DFT results

| formula | space group | theory | remark | calculated band gap [eV] |
|---|---|---|---|---|
| Fe3CoNi | Cmcm | HSE06 | doubtful: it relaxed to a cell whose proportions differ from the given one's by over 8% | 0.0 |
| Ga2PBi | P3m1 | MS-PBEl | - | 0.0 |
| Y6AlGaCN | F-43m | HSE06 | - | 0.0 |
| KSbSe2 | C2/c | r2SCAN | - | 1.5 |